First-principles data

[HSE06] barium orthothiophosphate(0001) surface (P-3m1), terminated by Ba over 3 S, from the bulk band edges: ionization energy = 4.68 eV
[r²SCAN] Ca1 O12 P4 Sn1 (C2/c): formation energy per atom = -2.37 eV per atom
[r2SCAN with HSE06 band edges] anorthite (CaAl2Si2O8) (P-1), O vacancy, site 2i at 0.01 0.07 0.33, in the growth that favours it most (remark: further charges may be stable): charge-state +2 formation energy (EF at the VB maximum) = -4.53 eV, charge-state +1 formation energy (EF at the VB maximum) = -1.12 eV, charge-state 0 formation energy (EF at the VB maximum) = 1.19 eV
[r²SCAN] hexagonal Mn3Ge(0001) surface, terminated by Mn3Ge over Mn3Ge: vacuum work function = 4.20 eV